At the SG4 level, a (0001)-oriented surface of Ga3InAg3 in P63/mmc (thickness t = 9.5 Å) shows an E_vac − EF of 4.18 eV.
According to DFT (PBEsol), a slab model of the (110) surface of GaZnSc2 (~9 Å thick) has an E_vac − EF of 3.88 eV.
At the WC level, a slab model of the (010) surface of NbHf3VC5 (≈9-Å-thick layer, indices in the ordered crystal's lattice basis) shows an E_vac − EF of 3.70 eV.
At the DFT (r2SCAN) level, a slab model of the (101) surface of Au4Rh (thickness ≈ 10 Å, indexed as {531} in the underlying cubic cell) shows an E_vac − EF of 5.31 eV.
At the DFT (PBEsol) level, a (1 1 0)-oriented surface of Pt3Zr2Si4 in Cmce (thickness t = 10.1 Å) shows an E_vac − EF of 4.60 eV.
At the hybrid DFT (HSE06) level, a (0 1 0)-oriented surface of ordered InP0.4Sb0.6 in Immm (thickness t = 5.8 Å) shows an E_vac − EF of 4.86 eV.
At the DFT (LDA) level, a (1 0 0)-oriented surface of Pt7MnSi2 in I4/mmm (thickness t = 5.9 Å) (remark: not the ground state) shows an E_vac − EF of 5.30 eV.
According to DFT (r2SCAN), a (11-20)-oriented surface of ordered Zr0.5Ti0.5B2 in P6/mmm (thickness t = 9.3 Å) has an E_vac − EF of 4.21 eV.
According to rVV10, a sheet of VMoNbS6 in Cm (2 layers) has an E_vac − EF of 6.02 eV.
At the DFT (LDA) level, a slab model of the (110) surface of Ir4Cr (approximately 8 Å thick, {210} in cubic notation, with cobalt replacing the outermost iridium) shows an E_vac − EF of 5.05 eV.
At the optB88-vdW level, a (1 0 0)-oriented surface of AuHfN in I4/mmm (thickness t = 5.8 Å) (remark: doubtful) shows an E_vac − EF of 3.93 eV.
At the DFT (PBEsol) level, a (0 0 1)-oriented surface of Ir2Nb in I41/amd (thickness t = 18.0 Å) shows an E_vac − EF of 4.96 eV.
According to DFT (PBEsol), a (1 1 0)-oriented surface of CuNi2Ti in P4/mmm (thickness t = 6.4 Å) has an E_vac − EF of 4.73 eV.
According to DFT (r2SCAN), the (11-20) surface of ZrTa2WC4 in R3m (4.7 Å film) has an E_vac − EF of 4.01 eV.
According to DFT (PBEsol), the (001) surface of TaV2Si6 in C222 (12.8 Å film) has an E_vac − EF of 4.35 eV.
According to DFT (r2SCAN), a slab model of the (100) surface of MoW2Nb2Ta (≈10-Å-thick layer, indices in the ordered crystal's lattice basis) has an E_vac − EF of 3.86 eV.
According to HISS, a (10-10)-oriented surface of BiInO2 in P63/mmc (thickness t = 8.7 Å) (remark: doubtful: the k-mesh, or the interpolation on it, may be too coarse) has an E_vac − EF of 4.31 eV.
At the DFT (r2SCAN) level, a (0 1 0)-oriented surface of Mo3Nb2Ti in Amm2 (thickness t = 4.6 Å) shows an E_vac − EF of 4.47 eV.
At the DFT (PBEsol) level, a (1 0 0)-oriented surface of InCu3 in I4/mmm (thickness t = 3.8 Å) shows an E_vac − EF of 4.28 eV.
At the r²SCAN+rVV10 level, a sheet of CoTeS in P3m1 (1 layer) (remark: doubtful) shows an E_vac − EF of 4.58 eV.
At the r²SCAN+rVV10 level, a (1 1 0)-oriented surface of MnNb4Ta3 in P4/mmm (thickness t = 11.3 Å) shows an E_vac − EF of 4.67 eV.
At the hybrid DFT (HSE06) level, a (1 1 0)-oriented surface of AlRh2Sc3 in P4/mmm (thickness t = 9.1 Å) shows an E_vac − EF of 3.97 eV.
At the DFT (LDA) level, a (1 1 0)-oriented surface of InZnLaCa in F-43m (thickness t = 10.7 Å) shows an E_vac − EF of 3.52 eV.
According to DFT (r2SCAN), a (10-10)-oriented surface of AlPt2Y3Mg3 in P-62m (thickness t = 19.3 Å) has an E_vac − EF of 3.19 eV.